crystal & case & functional & remark & eQV_zz/h at the ⁷⁵As nucleus [MHz] & EFG asymmetry (V$_{xx}$ − V$_{yy}$)/V$_{zz}$ \\
\hline
cubic gallium arsenide & complex formed by Zn incorporated on the Ga sublattice and antisite Ga on the As sublattice (ZnGa–GaAs), charge 0, spin 1/2, about Cs symmetry, nucleus: As with 4 Ga at 2.45 to 2.46 Å, 8.03 Å from the atom with the most spin, mean of 2 alike & HSE06 & probably depends on the cell's size; rough, as it's sensitive to the k-mesh & -7.54 & 0.37 \\